DFT results

IrCoFe₆Ti₈ (I4/mmm, No. 139) by r²SCAN (remark: doubtful) -> B_0 134 GPa
InAl4PAs4 (R3m) by PBEsol -> m_e* 0.34 mₑ
PtCrF₆ (P-1, No. 2), on the lattice of CuPtF6 by PBEsol -> net spin moment 0.25 μ_B/atom
VMoN2 (P-6m2) by RPA@r²SCAN -> formation energy per atom -0.76 eV/atom
Pt₂K₂RbCsTe₄ (C2, No. 5), +1% biaxial strain in the (010) plane, other dimensions held by r²SCAN -> energy relative to the unstrained structure 1.599 meV per atom, average in-plane stress (tensile positive) 0.714 GPa
Hf₅Se₃S (Cm, No. 8), on the lattice of Ti5Se3S by r²SCAN -> DOS within ~0.2 eV of E_F 0.452 states/eV per atom
VMgI₄ (P2/m, No. 10) by vdW-DF-cx -> net spin moment 0.50 μ_B/atom
Sn₃Ge₇Si₂ (Cm, No. 8), +2% biaxial strain in the (010) plane by PET-OMat-S (machine-learned potential) -> energy relative to the unstrained structure 6.884 meV per atom, average in-plane stress (tensile positive) 2.060 GPa
YLaBa₈Se₁₀ (P4, No. 75) by PBEsol -> DOS within ~0.4 eV of E_F 0.286 states/eV per atom
AlCr₄N₃ (P6₃/mmc, No. 194), on the lattice of Ti4AlN3 by PBEsol -> net spin moment 1.03 μ_B/atom
C8H4Cl2N2 (C2/c) by LDA -> calculated minimum vertical band gap 2.578 eV
Al₄CO₄ (Cmc2₁, No. 36), +2.25% shear strain between [010] and [100] by LDA (remark: doubtful) -> directionally averaged hole effective mass (harmonic mean) 5.662 mₑ
PtSnSSe₃ (Cm, No. 8) by rev-vdW-DF2 -> formation energy per atom -0.42 eV/atom
C₂H₄Sb₄ (Cc, No. 9), at 1.5 GPa by r²SCAN+D3(BJ) -> lowest optical phonon frequency at Γ (imaginary shown as negative) 55.02 cm^-1
MnSrTeO₆ (P312, No. 149) by DD-r²SCANH -> maximum spin magnetic moment on a single atom 2.782 Bohr magnetons
FeSnAl (I4mm), on the lattice of FeGaAl by MGGAC -> DOS within ~0.2 eV of E_F 0.135 states/eV per atom, spin polarization near the Fermi level 100 %, maximum spin magnetic moment on a single atom 1.227 Bohr magnetons
SnZnNa₂Cl₆ (R3, No. 146), on the lattice of Na2CdSnCl6 by DD-r²SCANH -> calculated band gap E_g 4.73 eV
GaCo₂Ge (Fm-3m, No. 225), +0.75% uniaxial strain along [111] by SCAN -> calculated band gap E_g 0.00 eV
Cd₅ZnSe₃Te₃ (Pm, No. 6) by r²SCAN -> m_e* 0.09 mₑ
BiAt3 (R-3) by rev-vdW-DF2 -> B_0 12 GPa
Ca₄Cd₂As₂BiSb (Cm, No. 8), on the lattice of Ca4Mg2As2BiSb by mBEEF -> calculated band gap E_g 0.74 eV
Al₂MgGeO₆ (R3, No. 146) by r²SCAN -> volume per atom 9.0 Å^3/atom
CdGeCl₆ (R-3, No. 148) by PBEsol -> lowest optical phonon frequency at Γ (imaginary shown as negative) 64.16 cm^-1
CrB₃ (R-3m, No. 166) by HSE06 -> DOS within ~0.2 eV of E_F 0.229 states/eV per atom
PbHgCu₂S₃Se (Cm, No. 8) by PET-OMAD-S (machine-learned potential) -> B_0 63 GPa
Ni₉CoPt₂ (P4/mmm, No. 123) by r²SCAN -> D_calc 11.77 g/cm³, mean nearest-neighbour distance 2.496 Å, cell length a 3.602 Å, c-axis length 10.63 Å, mean bond length between the Pt site and its 12 nearest neighbours 2.561 Å
TaHfScO₆ (P-31c, No. 163), -2.25% biaxial strain in the (0001) plane, other dimensions held by PBEsol -> calculated minimum vertical band gap 3.786 eV
YKSiSe₂S₂ (P2₁, No. 4) by SCAN+rVV10 -> calculated minimum vertical band gap 2.869 eV
ZnSn₂CaO₄ (Imm2, No. 44) by AK13 -> calculated minimum vertical band gap 2.591 eV
BiCdBaBr (P4/nmm, No. 129) by HSE06 (remark: doubtful: it includes the strain energy of another functional's geometry) -> formation energy per atom -1.23 eV/atom
Fe5Ni4Si3 (Imm2) by r²SCAN -> DOS within ~0.4 eV of E_F 0.537 states/eV per atom, spin polarization near the Fermi level -32.39 %, maximum spin magnetic moment on a single atom 2.983 Bohr magnetons
Bi₄Mg₄Sr₃BaS₂ (Amm2, No. 38) by r²SCAN -> directionally averaged hole effective mass (harmonic mean) 0.370 mₑ